sulfur adatom on rhodium (111) by DFT (PBEsol) -> shortest distance to an Rh atom at the transition state of the lowest-barrier hop 2.19 Å, adatom z coordinate at the saddle point of the easiest hop, with the clean surface's topmost atom at z = 0 1.70 Å, Bader charge at the saddle point for the most favorable hop -0.25 e, absolute Hirshfeld spin moment of the adatom at the saddle point of the easiest hop 0.00 Bohr magnetons